First-principles data

We ran PBE0-D3(BJ)/SMD//B3LYP-D4 on Si–O bond cleavage in Si(OSiH3)3-OSiH3 (SiO2 cluster model) by two HF molecules in aqueous solution (extra explicit H2O: 3, etchant: 1 mol/L, preassociated, mechanism: associative) (remark: this method missed its lab check) and found that its G_rel of the product complex (25 °C, reference: infinitely separated reactants) is 35.5 kJ mol⁻¹.